Calculated properties

rhombohedral RbHS (rubidium bisulfide) (space group R3m); HSEsol; calculated energy gap: 4.1 eV
orthorhombic In2AlN3 (space group Cmc2_1); PBEsol (remark: without LO-TO splitting); highest Γ-point phonon frequency: 679 cm-1
orthorhombic Mo4Pt3Cu (space group Cmm2), fixed Mo4Pt3Ag cell; PBEsol; electron-phonon resistivity at 300 K: 36 micro-ohm cm
trigonal CdZn5S4Se2 (space group P3m1); PBEsol (remark: without LO-TO splitting); highest Γ-point phonon frequency: 338 cm-1